First-principles data

With WC, we obtain for Co2AlGe2 (P-3m1) (+2% biaxial strain in the (0001) plane, other dimensions held) a density of states N(E) averaged over approximately E_F ± 0.2 eV of 0.375 states/eV per atom.

Calculations on Ti2S3 (titanium sesquisulfide) (C2/m, monoclinic) with DFT (PBEsol) yield a calculated E_g of 0.00 eV.

With r2SCAN meta-GGA, we obtain for PdIn2 (I4/mcm) (+1.6% biaxial strain in the (100) plane) a calculated E_g of 0.00 eV.

Calculations on LaRh2B2N (I4/mmm, tetragonal) with HSE06 hybrid DFT yield a lowest optical phonon frequency at Γ (imaginary shown as negative) of 115.8 cm⁻¹.

Calculations on NiPt3 (Pm-3m, cubic) (at the lattice parameters of TaPt3) with r2SCAN meta-GGA yield a mean NN distance of 2.808 Å and a mean Ni-site bond distance (CN = 12) of 2.808 Å.

With BEEF-vdW, we obtain for BiAsSe (C2/m, monoclinic) (pressurized to 1 GPa) (remark: without LO-TO splitting) a top zone-centre optical mode of 213 cm⁻¹.

With HSE06 hybrid DFT, we obtain for Ga4As3Sb (R3m, rhombohedral) a calculated E_g of 0.38 eV. In the lab, GaAs0.75Sb0.25 (alloy, F-43m) shows a band gap of 1.08 eV (film, 300 K, photoemission).

Calculations on Ti2VPt (P4/mmm, tetragonal) with DFT (PBEsol) yield a heat of formation of -0.54 eV/atom.